Calculated properties

Formula, Symmetry, System, Method, Remark, Result
In2Ga2Sr(010), Imm2, 7.3 Å slab, PBE+D4, -, density of states within about 0.2 eV of the Fermi level 0.571 states/eV per atom
Si2CGe(11-20), P3m1, 5.2 Å slab, PBE, -, density of states within about 0.2 eV of the Fermi level 0.491 states/eV per atom
NiAs-type VP, P63/mmc, "(11-20) surface, 11.0 Å film", LDA, -, density of states within about 0.2 eV of the Fermi level 0.901 states/eV per atom
hexagonal Pd2Si(10-10), -, 5.6 Å slab, LDA, doubtful, density of states within about 0.2 eV of the Fermi level 0.323 states/eV per atom
MgZnSe2, P4/mmm, "(110) surface, 13.6 Å film", PBEsol, doubtful, density of states within about 0.2 eV of the Fermi level 0.103 states/eV per atom
MoWTa(100), Fmm2, 6.4 Å slab, r2SCAN, -, density of states within about 0.2 eV of the Fermi level 1.222 states/eV per atom
CoIrRu2(100), I4/mmm, 3.7 Å slab, LDA, -, density of states within about 0.2 eV of the Fermi level 1.989 states/eV per atom
MoSnS4, C2/m, "sheet, 2-layer stack", PBE+D3(BJ), -, density of states within about 0.2 eV of the Fermi level 0.355 states/eV per atom
TiZrC, R3m, -, LDA, -, density of states within about 0.2 eV of the Fermi level 0.532 states/eV per atom; mean Fermi velocity 3.269 10⁵ m/s
Ag3Ni2, -, "(100) film, about 8 Å thick, with magnesium in place of the outermost silver", r2SCAN, -, density of states within about 0.2 eV of the Fermi level 0.643 states/eV per atom
fcc Zr(001), -, 9.1 Å slab, LDA, -, density of states within about 0.2 eV of the Fermi level 1.941 states/eV per atom
NiCo5Fe6(010), Cmmm, 11.9 Å slab, PBEsol, -, density of states within about 0.2 eV of the Fermi level 0.855 states/eV per atom; spin polarisation near the Fermi level -61.48 %; largest spin moment on one atom 2.863 μB
IrRu(110), P4/mmm, 11.4 Å slab, PBEsol, -, density of states within about 0.2 eV of the Fermi level 1.182 states/eV per atom
VNiSi, F-43m, "(110) surface, 3.8 Å film", PBE, doubtful, density of states within about 0.2 eV of the Fermi level 0.321 states/eV per atom; spin polarisation near the Fermi level 62.96 %
HfN, P63/mmc, "(10-10) surface, 5.4 Å film", r2SCAN, -, density of states within about 0.2 eV of the Fermi level 0.227 states/eV per atom
ZnCrTe2, R-3m, -, PBEsol, not the ground state, density of states within about 0.2 eV of the Fermi level 0.448 states/eV per atom; mean Fermi velocity 4.376 10⁵ m/s; spin polarisation near the Fermi level 7.34 %; largest spin moment on one atom 2.993 μB
A7 Sb(0001), -, 7.4 Å slab, PBE, doubtful, density of states within about 0.2 eV of the Fermi level 0.089 states/eV per atom
Mn2CaPAs(11-20), P3m1, 3.7 Å slab, r2SCAN, -, density of states within about 0.2 eV of the Fermi level 0.563 states/eV per atom; spin polarisation near the Fermi level -49.50 %; largest spin moment on one atom 3.083 μB
Sn2TaS5Se, Cm, "sheet, 1 ML", PBE, -, density of states within about 0.2 eV of the Fermi level 0.209 states/eV per atom
NiZnTe2(10-10), P-3m1, 3.7 Å slab, PBEsol, -, density of states within about 0.2 eV of the Fermi level 0.471 states/eV per atom
CsCl-type AuMg(110), -, 14.0 Å slab, PBE, -, density of states within about 0.2 eV of the Fermi level 0.302 states/eV per atom
L12 Ru3Nb(111), Pm-3m, 6.7 Å slab, PBE, -, density of states within about 0.2 eV of the Fermi level 1.336 states/eV per atom
ordered W0.5Mo0.5N(10-10), P-3m1, 9.8 Å slab, r2SCAN+D3(BJ), -, density of states within about 0.2 eV of the Fermi level 0.371 states/eV per atom
ordered Hf0.8Ti0.2N(110), I4/mmm, 6.7 Å slab, r2SCAN, -, density of states within about 0.2 eV of the Fermi level 0.350 states/eV per atom
rock-salt YSe, Fm-3m, "(001) surface, 17.1 Å film", optB86b-vdW, -, density of states within about 0.2 eV of the Fermi level 0.466 states/eV per atom
ordered Hf0.5Zr0.5N(11-20), P-6m2, 6.3 Å slab, revPBE, -, density of states within about 0.2 eV of the Fermi level 0.559 states/eV per atom
CuAg, P4/nmm, -, rev-vdW-DF2, -, density of states within about 0.2 eV of the Fermi level 0.281 states/eV per atom; mean Fermi velocity 10.89 10⁵ m/s
TiWS2Se2, Cm, "sheet, 1 ML", PBE+D3(BJ), -, density of states within about 0.2 eV of the Fermi level 0.447 states/eV per atom
CSi3(11-20), P3m1, 5.1 Å slab, PBE, -, density of states within about 0.2 eV of the Fermi level 0.477 states/eV per atom
PtAg3(111), Pm-3m, 4.6 Å slab, r2SCAN, doubtful, density of states within about 0.2 eV of the Fermi level 0.394 states/eV per atom
TiAl2, Fm-3m, -, vdW-DF-cx, -, density of states within about 0.2 eV of the Fermi level 0.642 states/eV per atom; mean Fermi velocity 4.168 10⁵ m/s
WVSi4(100), C2/m, 3.9 Å slab, PBE, -, density of states within about 0.2 eV of the Fermi level 1.201 states/eV per atom